Calculated properties

Formula & Space group & System & Method & Remark & Formation energy [eV/atom] & experimental value \\
\hline
SnCdO$_{2}$ & P4mm & - & r²SCAN+D3(BJ) & - & -1.15 & - \\
Y$_{3}$Mn$_{2}$Sb$_{3}$O$_{14}$ & R$\bar{3}$m & - & PBE+U & - & -2.73 & - \\
K$_{2}$WF$_{4}$Cl$_{2}$ & P4/mmm & - & PET-MAD-S 1.6 (machine-learned potential) & doubtful: it relaxed to a cell whose proportions differ from the given one's by over 8% & -1.97 & - \\
TaW$_{2}$PtSe$_{8}$ & P$\bar{6}$m2 & - & PET-OMat-S (machine-learned potential) & doubtful: it includes the strain energy of another functional's geometry & -0.42 & - \\
GeSb$_{2}$Se$_{4}$ & I$\bar{4}$m2 & - & SevenNet-0 (machine-learned potential) & - & -0.18 & - \\
WReTe$_{4}$ & P$\bar{6}$m2 & - & LDA & doubtful: it includes the strain energy of another functional's geometry & 0.07 & - \\
Hf2S3Se & P3m1 & - & LDA & - & -1.71 & - \\
hexagonal Na3Sb & P63/mmc & - & GGA-PBE & - & -0.44 & formation enthalpy = -219.5 kJ/mol (298 K) \\
ScTaO$_{4}$ (scandium orthotantalate) & Cmc2$_{1}$ & - & LAK & doubtful: it includes the strain energy of another functional's geometry & -3.43 & - \\
ordered Sn$_{0.25}$Si$_{0.25}$Ge$_{0.5}$ & P$\bar{4}$m2 & - & rVV10 & doubtful: it includes the strain energy of another functional's geometry & 0.09 & - \\
ordered SnMoS$_{1.5}$Te$_{2.5}$ & Pm & - & r²SCAN & doubtful: it includes the strain energy of another functional's geometry & -0.26 & - \\
MoReS$_{4}$ & P$\bar{6}$m2 & - & LDA & doubtful: it includes the strain energy of another functional's geometry & -0.77 & - \\
zinc-blende HfC & F-43m & - & GGA-PBEsol & - & -0.29 & HfC (B1, Fm-3m): formation enthalpy = -230.3 kJ/mol (298 K) \\
CuAsH$_{4}$ & Cmmm & - & MACE-MPA-0 (machine-learned potential) & doubtful: it includes the strain energy of another functional's geometry & 0.41 & - \\
Cs$_{2}$FeCoF$_{6}$ & P$\bar{3}$m1 & - & PBE+U & - & -2.69 & - \\
MgGe$_{2}$WO$_{5}$ & P3m1 & - & vdW-DF-cx & doubtful: it includes the strain energy of another functional's geometry & -1.43 & - \\
CaF$_{2}$ (calcium difluoride) & Pnma & - & r²SCAN & - & -4.23 & CaF2 (Fm-3m): formation enthalpy = -1219.6 kJ/mol, or -4.2134 eV/atom \\
ordered Al$_{0.125}$Sc$_{0.75}$In$_{0.125}$N & C2/m & - & GGA-PBEsol & - & -1.66 & - \\
B1 indium mononitride & - & input structure: Cmcm, No. 63 & PBE+D3 & doubtful: it includes the strain energy of another functional's geometry & 0.24 & InN (P63mc): formation enthalpy = -0.0911 eV/atom (298 K) \\
monoclinic Mg4Hg2SeSTe4 & No. 5 & - & LDA & doubtful: it includes the strain energy of another functional's geometry & -0.69 & - \\
W$_{2}$MoGe$_{3}$Si$_{3}$ & I4mm & - & GGA-PBEsol & - & -0.28 & - \\
triclinic Sc2InGaAl2N6 & No. 1 & - & GGA-PBEsol & - & -1.06 & - \\
La$_{2}$RuAlO$_{6}$ & I4/m & - & GGA-PBE & doubtful: it includes the strain energy of another functional's geometry & -2.63 & - \\
Sn3VS8 & Pmm2 & - & PBE+D3(BJ) & - & -0.38 & - \\
Cu$_{3}$In$_{2}$AlO$_{6}$ & C2/m & - & TPSS & doubtful: it includes the strain energy of another functional's geometry & -1.41 & - \\
trigonal W3ReS6Se2 & P3m1 & - & PET-OMat-S (machine-learned potential) & doubtful: it includes the strain energy of another functional's geometry & -0.61 & - \\
ScH$_{2}$F & P4/mmm & - & GGA-PBEsol & - & -1.45 & - \\
Hf6BiSb & P-6m2 & - & GGA-PBE & - & -0.10 & - \\
IrAl$_{3}$ & R$\bar{3}$m & - & GGA-PBEsol & - & -0.34 & - \\
BiSbTe$_{3}$ & P2$_{1}$/m & - & MACE-MPA-0 (machine-learned potential) & doubtful: it includes the strain energy of another functional's geometry & -0.21 & - \\
ordered Ga$_{0.5}$Al$_{0.5}$Sb & P$\bar{4}$m2 & - & GGA-PBE & - & -0.16 & - \\
theta-Ni2Si & P63/mmc & - & r²SCAN & - & -0.49 & Ni2Si (Pnma): formation enthalpy = -33.6 kcal/mol (298 K) \\